Simulation summary

periodic bulk crystal of ZrF₄ (C2/c), etch reaction ZrF4(s) + 2 iPrOH(g) → ZrF2(OiPr)2(g) + 2 HF(g) | RPBE//r2SCAN+rVV10 (remark: only r2SCAN+rVV10 has a lab check's verdict) | energy of the overall reaction per atom removed 1.32 eV
reaction SiN(CH3)2* + H* → HN(CH3)2* + Si* on Si-terminated MnP-type RhSi(011) (axes b < a < c) | RPBE//rev-vdW-DF2 (remark: not checked against measurements) | reaction energy at infinite separation of the adsorbed species -0.52 eV
gas-phase reaction InBr2 → InBr + Br | a collision-limit estimate on PBE0-D3(BJ) (remark: not checked against measurements) | log10 of an upper bound on the high-pressure rate constant in s⁻¹ at 200 °C -1.5 | log10 of an upper bound on the high-pressure rate constant in s⁻¹ at 300 °C 1.4 | log10 of an upper bound on the high-pressure rate constant in s⁻¹ at 400 °C 3.4
the reaction Al(C2H5)2F* → Al(C2H5)F* + C2H5* on Al-terminated γ-TiAl(110) | r2SCAN+rVV10//rev-vdW-DF2 (remark: the same calculation in rev-vdW-DF2 missed its lab check; the slab's lower magnetic state isn't used) | activation barrier relative to the adsorbed reactant 0.09 eV | apparent activation barrier, referenced to the gas-phase reactant -1.77 eV
amorphous SiO₂ with 1.4 × 10¹⁴ free OH groups/cm², etch step (*O)3Si(OH) + HCl(g) → (*O)3SiCl + H2O(g) (HCl replacing OH), at the Si atom initially coordinated to four O atoms at 1.62, 1.64, 1.64 and 1.66 Å, breaking the 1.62 Å bond, 1.45 nm² supercell | HSE06-D3(BJ)//r2SCAN+rVV10 (remark: not checked against measurements; one patch of a glass that a learned potential made; one site of one small amorphous model; other bonds change too; the surface is metastable, as it has a lower form) | ΔE_rxn with reactants and products at infinite separation 0.07 eV | energy of reaction from infinitely separated reactants to surface-bound products prior to desorption -0.25 eV | desorption energy of the gas-phase product 0.32 eV
gaseous AlS⁺, triplet, cation of: aluminium monosulfide | r2SCAN-D4//ωB97X-D3(BJ) (remark: the singlet is spin-contaminated, so the true gap is probably about twice this) | electronic energy difference (singlet minus triplet) 0.10 eV
one Al atom dissolved in the fluorosilicate dielectric (SiOF) with 7% F, EF at midgap | r2SCAN+rVV10 on r2SCAN geometries (remark: not checked against measurements; the glass is a bond-switching model) | charge state with the lowest formation energy 1 e
gas-phase reaction [Bi(OMe)3]2 → 2 Bi(OMe)3 | a collision-limit estimate on PBE0-D3(BJ) (remark: not checked against measurements) | log10 of an upper bound on the high-pressure rate constant in s⁻¹ at 200 °C 10.5 | log10 of an upper bound on the high-pressure rate constant in s⁻¹ at 300 °C 12.1
monoclinic (P21/c) ZrO2 with Dy on 6.25% of the cation sites and compensating vacancies on 1.56% of the O sites, stress-free, one quasi-random Zr30Dy2O63 cell | HSE06 on r2SCAN+rVV10 geometries (remark: not checked against measurements; 4f levels left out) | ΔE_HOMO relative to the polar Pca2_1 phase, aligned at the anions 0.02 eV | conduction band minimum relative to that of the polar Pca21 phase (aligned at the anions) 0.34 eV
amorphous InGaZnO4 (cooled at 3 K/ps), Zn atom (neighbours O at 1.93, 2.01 and 2.11 Å; H at 1.78 Å; nearest metal Ga at 2.79 Å; 1.66 Å from the defect) at an O vacancy holding one H (charge -1; as H on metal; the missing O was bonded to 2 In, 1 Ga and 1 Zn; nearest metals Zn at 1.7 Å, Ga at 1.7 Å, In at 2.0 Å, In at 2.3 Å and Zn at 3.2 Å) | LAK ΔSCF on r2SCAN geometries (remark: not checked against measurements; a learned potential made the glass; it may ionize in a larger cell; metals trap two of the electrons, and in HSE06 such forms are almost never as stable as charge +1; without the cell's charged background, about 0.2 eV higher per unit of positive charge) | Zn 2p core-level shift (CLS) from the mean Zn binding energy in the pristine film 0.02 eV
180° polarization domain wall on (10-10) in wurtzite-structure BeO, zigzag 180° wall with IDB* atomic structure, -4% biaxial strain ⊥ Ps | r2SCAN+rVV10 (remark: this method missed its lab check) | lattice expansion perpendicular to the wall plane 1 pm
the gas-phase ion-pair formation e⁻ + InH3(py) → InH3⁻ + pyridine⁺ + e⁻, py: pyridine | r2SCAN-D4//ωB97X-D3(BJ) (remark: not checked against measurements) | thermodynamic threshold (T = 0 K) 9.00 eV
HBr adsorbed on bare Si(100), with buckled dimers (p(2×2)), coverage 0.85 per nm², reacted: split into Br (on Si) and H (on Si), 1 Br-H bond opened | ωB97M-V//r2SCAN+rVV10 (remark: the same calculation in r2SCAN+rVV10 missed its lab check) | energy of reactive adsorption from the gas phase, negative for exothermic adsorption -3.10 eV
fourth transition state in the aqueous cleavage of the Si-O bond of SiF3-OSi(OH)3 (a cluster model of SiO2) by HF2⁻ with NH4⁺, 3 further explicit waters, etchant at 1 mol/L, its parts already together, associative path; at this point: Si-O breaks | ωB97M-V/SMD//B3LYP-D4 | Si(central)–O(leaving) Wiberg index 0.03 | charge of the central Si in Knizia's intrinsic atomic orbital scheme 2.09 e | IAO charge on the leaving O -0.92 e
RhAl (rhodium aluminide) (Pm-3m), unsupported Ø 0.57 nm nanowire with [110] axial orientation, made, 8 atoms/cell, cell formula Al₄Rh₄ | r2SCAN | fractional coordination loss 1 − ⟨Z⟩/Z_bulk of the ideal cut (neighbors within 3.09 Å) 46 % | proportion of under-coordinated atoms in the unrelaxed, as-cut geometry 100 %
polar o-ZrO₂ with 9.38% of the cations replaced by Pb and 4.69% of the O sites left vacant as compensation, stress-free, one Zr₂₉Pb₃O₆₁ SQS, homogeneous ferroelectric reversal, oxygen shifting across the cation planes via the Pbcm phase | r2SCAN+rVV10 (remark: not checked against measurements) | ferroelectric switching barrier 105.6 meV per formula unit | total energy change on polarization reversal with the dopant configuration frozen 0.8 meV per formula unit | Ps along c (ΔP/2) 61.4 μC cm⁻²
rock-salt magnesium oxide, Cr at an interstitial site (Crᵢ), μi = μi(pure element) for every species | r2SCAN with HSE06 band edges (remark: a lower state may be missing; not checked against measurements) | formation energy for EF in the middle of the band gap 8.42 eV | defect charge state q (EF at midgap) 2 e
the gas-phase dissociative ionization e⁻ + GeH2(OH2) → GeH(OH2) + H⁺ + 2 e⁻ | PBE0-D3(BJ)//ωB97X-D3(BJ) (remark: not checked against measurements) | thermodynamic threshold (T = 0 K) 16.51 eV
initially bare TiN(100) with 2.8 N per nm² removed and 3 F put in place of each, reaction N(surface) + 3/2 F2(g) → 3 F(surface) + 1/2 N2(g), in-plane supercell area: 0.71 nm2 | r2SCAN+rVV10 (remark: not checked against measurements; a rebuilt layer, which a real surface needn't reach) | integral reaction energy at this coverage, averaged from zero coverage -10.92 eV
La4Al5Br2 (Cmmm), r2SCAN structure, axes c < a < b | PBEsol | mean Fermi velocity vF 3.00 ×10⁵ m/s
Kr + Re system (two neutral atoms in free space), pair energy minus the sum of the isolated-atom energies, lowest state found | scalar-relativistic PBE0 (remark: not checked against measurements; lacks spin-orbit coupling, which matters here) | pair potential V(r) at r = 3 Å 0.287 eV | pair potential V(r) at r = 3.25 Å 0.145 eV | pair potential V(r) at r = 3.5 Å 0.066 eV | pair potential V(r) at r = 3.75 Å 0.026 eV
O_i in a-In-Ga-O (In:Ga = 2:1), site of a peroxide dumbbell at defect charge 0, one O lying 1.88 Å from Ga and 2.39 Å from In, its partner 1.90 Å from Ga and 2.23 Å from In | HISS (remark: a learned potential made the glass; not checked against measurements, and a related check on crystals missed; a single hole may be bound too weakly; one site in one model; a lower form of another sort isn't counted) | correlation energy U -1.49 eV
gas-phase reaction Al(CH3)3 → Al(CH3)2 + CH3 | rev-vdW-DF2//PBE0-D3(BJ) (remark: not checked against measurements) | ΔH_rxn at 298 K 328.7 kJ mol⁻¹
Ca-Tl compound Ca₃Tl₅ (Cmcm), relaxed using the r2SCAN functional, b the shortest axis and c the longest | PBEsol + Boltzmann transport with a constant relaxation time (remark: the same calculation in r2SCAN missed its lab check on Hall coefficients for a constant mean free path; a component's sign depends on the scattering that is assumed) | ordinary Hall coefficient R0 at 295 K in a weak field parallel to a (negative for electron-like carriers) -4.03 ×10⁻¹⁰ m³/C | ordinary Hall coefficient for B ∥ b and ωcτ ≪ 1 at 295 K (RH < 0 for electrons) 3.54 ×10⁻¹⁰ m³/C | low-field ordinary Hall coeff. (295 K, B ∥ c, n-type negative) -1.35 ×10⁻¹⁰ m³/C | directional mean of the ordinary Hall coefficient for ωcτ ≪ 1 at 295 K (RH < 0 for electrons) -0.612 ×10⁻¹⁰ m³/C
gas-phase ion-pair formation e⁻ + Si(NMe2)(OEt) → Si(NMe2)⁺ + OEt⁻ + e⁻ | r2SCAN-D4//ωB97X-D3(BJ) (remark: not checked against measurements) | thermodynamic threshold (T = 0 K) 9.37 eV
the reaction N(CH3)2* → CH3NCH2* + H* on Ru/Si-terminated CsCl-type RuSi(110) | harmonic transition-state theory on RPBE//rev-vdW-DF2 | log10 of the forward rate coefficient in s⁻¹ at 200 °C 4.4 | log10 of the forward rate coefficient in s⁻¹ at 300 °C 5.8 | log10 of the forward rate coefficient in s⁻¹ at 400 °C 6.9 | lg(k_rev/s⁻¹) at 300 °C, site-normalised, unit coverages 7.6
a-In–Ga–Zn–O with cation ratio In:Ga:Zn = 3:1:2, O atom (bonded to 2 In and 1 Ga; 2.72 Å from the defect) at an O vacancy holding two H (charge 0; as two H on metals; the missing O was bonded to 2 In and 1 Ga; nearest metals Ga at 1.8 Å, In at 2.1 Å, In at 2.4 Å, Ga at 3.4 Å and Zn at 3.5 Å) | r2SCAN (remark: such values missed their lab check; a learned potential made the glass) | C_Q (e²qQ/h) of ¹⁷O 2.88 MHz | EFG asymmetry parameter η 0.86
vitreous ZrO₂, one Ne atom, lowest-energy site in one cell, centered 2.38 Å from the nearest atom of the pristine glass, shortest contact Ne–Zr 2.52 Å | r2SCAN+rVV10 (remark: not checked against measurements; a learned potential made the glass) | incorporation energy relative to the isolated gas species (negative if bound) 0.31 eV | change in zero-point energy on dissolution 0.04 eV
hafnon (hafnium silicate), missing Si atom (VSi), most stable geometry for each charge state | HSEsol (remark: the supercell may bias an open shell's anisotropy; not checked against measurements) | lowest principal value of the elastic dipole tensor for q = -1, EF = E_VBM (positive = expansive) -4.2 eV | middle of the three eigenvalues of the elastic dipole P, charge state q = -1, Fermi level pinned at the VBM, P > 0 for expansion 6.1 eV | largest principal value of the elastic dipole tensor in charge state -1 with the Fermi level at the VBM (positive for lattice expansion) 12.1 eV
reaction HfOI₂(g) + e⁻ → HfI₂⁻(g) + O(g) | B2GP-PLYP-D3(BJ)//ωB97X-D3(BJ) (remark: not checked against measurements) | thermodynamic threshold (T = 0 K) 6.06 eV
H-transfer step from adsorbed CH₃C to the Ru(0001) surface, CH₃C* → CH₂C* + H* | rev-vdW-DF2 (remark: this method missed its lab check) | activation barrier relative to the adsorbed reactant 0.47 eV
Ta2N (P-31m), F migration by the interstitial mechanism, in the fastest direction, within the (001) plane, under 1 bar each of HF and H2, as if the solution stayed dilute and no compound formed | PBEsol + harmonic transition-state theory on rescaled r2SCAN geometries and vibrations (remark: not checked against measurements; reaching this path from the most stable site may cost more) | base-10 logarithm of the permeability in atoms per meter per second at 100 °C -30.3 | base-10 logarithm of the permeability in atoms per meter per second at 400 °C -9.2 | base-10 logarithm of the permeability in atoms per meter per second at 800 °C 0.7